Calculated properties

| compound | space group | method | theoretical smallest direct gap [eV] | energy relative to the Cm order [meV/atom] |
|---|---|---|---|---|
| Bi6Se4S2Te3 | P-1 | HSE06+D3 | 1.556 | -0.082 |